Computed values

Compound & Space group & System & Theory & Remark & Result \\
\hline
nickel monosilicide & - & slab model of the (001) surface, about 8 Å thick, with Ti for the outermost Ni & r2SCAN & - & workfunction 4.40 eV \\
aluminium thiophosphate & C2/m & neutral native P interstitial, 48-atom cell & r2SCAN+rVV10 & - & total spin moment m_s of the cell 1 Bohr magnetons \\
Pt7Cu & Fm-3m & Ge substituting for Cu, 1 in 4 & OFR2 & doubtful: it includes the strain energy of another functional's geometry & substitution energy E_sub -0.35 eV \\
BiSbSSe2 & P2/m & - & r2SCAN+D3(BJ) & - & bulk modulus K 35 GPa \\
CaGe4O9 & C2 & - & HSE06 & - & calculated band gap E_g 5.22 eV \\
BeZnTe2 (11-20) surface & P3m1 & 6.2 Å film & r2SCAN & - & IP 5.78 eV \\
Zr2Co2Sn & P4/mbm & (100) surface, 7.1 Å film & PBEsol & - & calculated band gap E_g 0.00 eV \\
TaPd2Zn & - & slab model of the (110) surface, about 8 Å thick & PBEsol & - & mean density of states in a window of roughly ±0.2 eV centred on E_F 0.685 states/eV per atom \\
Fe2CoGaC & P2/m & S substituting for C, 1 in 6 & r2SCAN & - & substitution energy E_sub 0.43 eV \\
KAlC2O6 & R-3 & N substituting for O, 4.17% N & PBEsol & - & total spin moment m_s of the cell 1 Bohr magnetons; largest single-site spin moment (m_max) 0.415 Bohr magnetons \\
HfPt6Ag & P4/mmm & neutral Pt-site vacancy (next to 4 Ag and 8 Pt), 32-atom cell, from the pure elements & PET-MAD-S 1.6 (machine-learned potential) & - & ΔE_f 1.33 eV \\
RhPt3 & Pm-3m & - & r2SCAN & - & mean density of states in a window of roughly ±0.4 eV centred on E_F 1.532 states/eV per atom \\
AgCuHgSiSe4 & I-4 & Zn substituting for Hg, 1 in 4 & HSE06 & - & substitution energy E_sub -0.82 eV \\
TiCuAl & Amm2 & Li substituting for Cu (site 2 of 3), 1 in 12 & PBEsol & - & substitution energy E_sub 0.95 eV \\
V4Ga3Si5 & P1 & - & PBEsol & doubtful: the reference from which the result counts may be unsound & VGa2–VSi2 mixing energy (Fddd endmembers as reference) -11.85 meV per atom \\
K2Pb2AsSb & P3m1 & - & HSE06 & - & calculated band gap E_g 0.58 eV \\
β-uranium disilicide (11-20) surface & P6/mmm & 10.0 Å film & PBEsol+SOC & doubtful: differences from other cells or methods may come from unequal k-meshes, smearings or other settings & largest single-site spin moment (m_max) 1.439 Bohr magnetons; highest atom-resolved orbital moment m_L in absolute value 2.095 Bohr magnetons \\
Al4GaP2As3 & Cm & - & mBEEF & doubtful: it includes the strain energy of another functional's geometry & Al5P2As3–Ga5P2As3 mixing energy (Imm2 endmembers as reference) 0.253 meV per atom \\
CaRh2Ge2 & I4/mmm & Na substituting for Ca, 1 in 5 & HSE06 & - & substitution energy E_sub 1.60 eV \\
K2TiWN4 & I-4 & neutral K-site vacancy (site 1 of 2), 40-atom cell, from the pure elements & HSE06 & doubtful: it includes the strain energy of another functional's geometry & ΔE_f 3.10 eV \\
FePSe & P2_1/c & neutral Fe-site vacancy, 48-atom cell & HSE12s & doubtful & calculated width of the largest electronic gap close to E_F 0.623 eV \\
Ca5Ga2Al & Fmmm & neutral Ca-site vacancy (8-fold site), 32-atom cell & HSE06 & - & mean density of states in a window of roughly ±0.4 eV centred on E_F 0.583 states/eV per atom \\
Co3CuAl4 & P2/m & - & PBEsol & - & ΔH_f -0.41 eV atom⁻¹ \\
Rh3Ga & - & slab model of the (111) surface, about 13 Å thick, with Al for the outermost Ga & rev-vdW-DF2 & - & mean density of states in a window of roughly ±0.2 eV centred on E_F 1.248 states/eV per atom \\